{"formula": "N_O near the Al2O3/Al0.25Ga0.75N(0001) interface", "case": "4.5 Å deep in a-Al2O3 on N-face Al0.25Ga0.75N (000-1), interface 2, 3 Al neighbours", "xc": "r²SCAN", "remark": "one site in one model; shallow levels aren't counted", "stable charge state q at EF = EV (Al0.25Ga0.75N) [e]": 1, "favored charge state under n-type-limit conditions, EF = EC of Al0.25Ga0.75N [e]": -1}
{"formula": "H_i at the SiO2/Al0.25Ga0.75N interface for both polarities of Al0.25Ga0.75N", "case": "a-SiO2/Al0.25Ga0.75N(000-1) (N face) interface 2, 2.4 Å into the a-SiO2, 1 O bonded at q = +1, 1 Ga bonded at q = -1", "xc": "TASK", "remark": "one site in one model; shallow levels aren't counted; its depth differs with its charge", "stable charge state q at EF = EV (Al0.25Ga0.75N) [e]": 1, "favored charge state under n-type-limit conditions, EF = EC of Al0.25Ga0.75N [e]": -1}